Calculated properties

aluminum (No. 139), Sb on a lattice site, 1/36 substitution by PET-MAD-S 1.6 (machine-learned potential) → substitution energy E_sub 1.2 eV
YRu2Ga2B (No. 123), Cu-for-Ru substitution, 1/8 substitution by PET-OMat-S (machine-learned potential) → substitution energy E_sub 1.5 eV
Ge2Si13C (No. 8), P-for-Si substitution (site 13 of 13), 1/39 substitution by r²SCAN → substitution energy E_sub 0.0 eV
NiWO4 (P2/c), P substituting for Ni, 1 in 4 by HSE (remark: not the ground state) → substitution energy E_sub 2.5 eV
Sc4Ge3 (No. 220), In-for-Ge substitution, 1/12 substitution by HSE → substitution energy E_sub 1.7 eV
Sr2Pt5Ag5 (No. 47), Li-for-Ag substitution (12-fold site), 1/10 substitution by LDA (remark: doubtful: it includes the strain energy of another functional's geometry) → substitution energy E_sub -0.7 eV
MgCd2HgSe4 (No. 121), Bi-for-Mg substitution, 1/4 substitution by GGA-PBEsol → substitution energy E_sub 3.1 eV
Zr5Ni4Al (No. 83), Nb-for-Zr substitution (4-fold site), 1/15 substitution by HSE → substitution energy E_sub 0.7 eV
Y3Tl (No. 166), Hg-for-Tl substitution, 1-in-9 doping, with +0.75% equibiaxial strain parallel to (111) by MACE-MPA-0 (machine-learned potential) → substitution energy E_sub 0.1 eV
V2Ru (No. 139), Fe-for-Ru substitution, 1/9 substitution by HSE (remark: doubtful: it includes the strain energy of another functional's geometry) → substitution energy E_sub 2.2 eV
V3Ga2N (No. 213), B-for-N substitution, 1/4 substitution by LDA (remark: doubtful: it includes the strain energy of another functional's geometry) → substitution energy E_sub 2.5 eV
Al6C3N2 (No. 166), S-for-C substitution (6-fold site), 1/12 substitution by r²SCAN → substitution energy E_sub 1.7 eV
ZrTi3Pt4Si4 (No. 6), Ta-for-Ti substitution (site 1 of 3), 1/6 substitution by SevenNet-l3i5 (machine-learned potential) → substitution energy E_sub 0.8 eV
orthorhombic AgCNS, Ge-for-S substitution, 1/8 substitution by HSE → substitution energy E_sub 2.4 eV
Sc4SSe5 (C2/m), Br substituting for Se (site 1 of 3), 1 in 15 by LDA (remark: doubtful: it includes the strain energy of another functional's geometry) → substitution energy E_sub -0.9 eV
Sc3C2Sb (P63/mmc), Nb substituting for Sc (3-fold site), 1 in 18 by r²SCAN (remark: doubtful: the cells may differ in a second way, such as a distortion that only some of them made, so their differences needn't come from the stated change) → substitution energy E_sub -1.2 eV
Hf3Zn3N (No. 227), S-for-N substitution, 1/4 substitution by GGA-PBEsol → substitution energy E_sub 1.5 eV
Ba3SrTa2O9 (No. 164), Zn-for-Ta substitution, 1/4 substitution by GGA-PBEsol → substitution energy E_sub 11.1 eV
LaThPt4Si4 (No. 12), Ga-for-Si substitution (site 2 of 2), 1/12 substitution by HSE (remark: doubtful: it includes the strain energy of another functional's geometry) → substitution energy E_sub 0.1 eV
calcium scandate (No. 141), Se-for-O substitution, 1/16 substitution by r²SCAN → substitution energy E_sub 3.9 eV
Ca2Zn3Ga4Si (C222), Hg substituting for Ga (site 2 of 3), 1 in 12 by GGA-PBEsol (remark: doubtful) → substitution energy E_sub 0.3 eV
TiNbAlC (No. 164), Hf-for-Ti substitution, 1/8 substitution by GGA-PBEsol (remark: doubtful) → substitution energy E_sub 0.2 eV
Ba3PAs (No. 65), Se-for-As substitution (4-fold site), 1/6 substitution by r2SCAN+D3(BJ)-ATM (remark: doubtful) → substitution energy E_sub -1.2 eV
LaAgIn5 (No. 123), Sr-for-La substitution, 1/4 substitution by PBEsol+D3(BJ) (remark: doubtful: it includes the strain energy of another functional's geometry) → substitution energy E_sub 0.6 eV
ZrTaSn2S8 (P2/m), In substituting for Sn (site 2 of 2), 1 in 4 by r²SCAN (remark: doubtful: it includes the strain energy of another functional's geometry) → substitution energy E_sub 0.1 eV
Ti3Cu2O (No. 213), Mn-for-Cu substitution, 1/8 substitution by LDA (remark: doubtful: it includes the strain energy of another functional's geometry) → substitution energy E_sub 0.8 eV
MgCu2SiS2Se2 (No. 42), Sb-for-Si substitution, 1/4 substitution by WC (remark: doubtful: it includes the strain energy of another functional's geometry) → substitution energy E_sub 2.1 eV
Ca2Pt4Zn3Sn (No. 115), Li-for-Zn substitution (5-fold site), 1/12 substitution by PET-OMAD-S (machine-learned potential) → substitution energy E_sub 0.5 eV
Ba3TiSn2O9 (No. 164), Ga-for-Sn substitution, 1/4 substitution by MACE-MPA-0+D3(BJ) (machine-learned potential) → substitution energy E_sub 1.0 eV
Hf2PdAu3 (No. 99), Ti-for-Hf substitution (next to 9 Au and 1 Pd), 1/8 substitution by vdW-DF2 (remark: doubtful: it includes the strain energy of another functional's geometry) → substitution energy E_sub 0.5 eV
CaCu4In (No. 216), Sr-for-Ca substitution, 1/4 substitution by TM (remark: doubtful: it includes the strain energy of another functional's geometry) → substitution energy E_sub 0.7 eV
Ga7Te10 (No. 155), I-for-Te substitution (site 1 of 5), 1/20 substitution by r²SCAN → substitution energy E_sub 0.9 eV